r2SCAN predicts that interstitial O in a non-crystalline In-Ga-Zn mixed oxide (In:Ga:Zn = 1:4:1 by moles of metal) (at a site where it rests at charge 0 as a peroxide ion, with O bonded to Ga at 1.89 Å, In at 2.11 Å, and O bonded to Ga at 1.94 Å, Zn at 2.10 Å) (remark: a learned potential made the glass; not checked against measurements, and a related check on crystals missed; one site in one model) has a transition level above valence band (0/-2) of 0.66 eV.
r2SCAN predicts that a vacancy of F in CaF2 (Fm-3m) (in its lowest form at each charge) (remark: not checked against measurements) has a transition level above valence band (0/-1) of 7.50 eV, a pressure coefficient of the transition level's height above the valence band (0/-1) of 47 meV/GPa and a pressure coefficient of the transition level's depth below the conduction band (0/-1) of 20 meV/GPa.
HSE06 predicts that W on Zr's site in ZrO2 (P42/nmc) (remark: spin-orbit coupling matters here, and is left out; less sure for a partly filled d or f shell; the host's gap may be too narrow) has a transition level above valence band (+2/+1) of 3.50 eV, a transition level below conduction band (+2/+1) of 2.24 eV, a transition level above valence band (+1/0) of 3.94 eV, a transition level below conduction band (+1/0) of 1.80 eV, a transition level above valence band (0/-4) of 5.06 eV and a transition level below conduction band (0/-4) of 0.67 eV.
DD-RSH-CAM + a hydrogenic model with r2SCAN's band mass predicts that Cl on the O site in cubic perovskite strontium titanate (remark: this method missed its lab check) has a transition level above valence band (+1/0) of 4.27 eV and a transition level below conduction band (+1/0) of 0.00 eV.
r2SCAN gives a lattice vacancy in silicon (spin state with total moment 0 μB for defect charge +2 and 1 μB for defect charge +1) (remark: one charge would lose its carrier to a band; may be wrong, to judge by measurements; this method missed its lab check) a transition level above valence band (+2/+1) of -0.12 eV and a transition level below conduction band (+2/+1) of 0.89 eV.
DD-RSH-CAM gives interstitial Ti in zinc-blende BP (F-43m) (remark: a lower state may be missing; less sure for a partly filled d or f shell; this method missed its lab check) a transition level above valence band (+2/+1) of 0.38 eV, a transition level below conduction band (+2/+1) of 1.57 eV, a transition level above valence band (+1/0) of 1.35 eV, a transition level below conduction band (+1/0) of 0.60 eV, a transition level above valence band (0/-1) of 1.71 eV and a transition level below conduction band (0/-1) of 0.24 eV.
HSE06 predicts that F on O's site next to interstitial H in ZrSiO4 (I41/amd) (in its lowest form at each charge) (remark: not checked against measurements) has a transition level above valence band (0/-1) of 6.04 eV, a pressure coefficient of the transition level's height above the valence band (0/-1) of 25 meV/GPa and a pressure coefficient of the transition level's depth below the conduction band (0/-1) of 2 meV/GPa.
r2SCAN+rVV10 on r2SCAN geometries predicts that an Ru atom dissolved interstitially in amorphous Si3N4 (energetically preferred site of each cell, arithmetic mean over cells) (remark: not checked against measurements; a learned potential made the glass; the guest binds to a flaw of the glass in some cells; inside a band) has a transition level above valence band (+3/+2) of -0.31 eV.
PBEsol on r2SCAN geometries gives a single Na impurity in OSG (SiCOH) with a CH3/Si ratio of 1 (energetically preferred site of each cell, arithmetic mean over cells) (remark: not checked against measurements; the glass is a bond-switching model) a transition level above valence band (+1/0) of 4.69 eV.
r2SCAN gives Ru on the Hf site in monoclinic hafnium oxide (net spin moment: 1 μB for charge -3, 0 μB for charge -4, metastable defect configuration for charge -3) (remark: one charge is never the lowest (negative U); this method missed its lab check) a transition level above valence band (-3/-4) of 3.86 eV and a transition level below conduction band (-3/-4) of 0.72 eV.
HSE06 predicts that Sn on the S site in greenockite (cadmium sulfide) has a transition level above valence band (0/-1) of 1.92 eV and a transition level below conduction band (0/-1) of 0.31 eV.
HSEsol gives Y on the Sn site in rutile tin dioxide (P42/mnm, no. 136) (most stable geometry for each charge state) (remark: not checked against measurements) a transition level above valence band (+1/0) of 0.23 eV, a pressure coefficient of the transition level's height above the valence band (+1/0) of -2 meV/GPa and a pressure coefficient of the transition level's depth below the conduction band (+1/0) of 55 meV/GPa.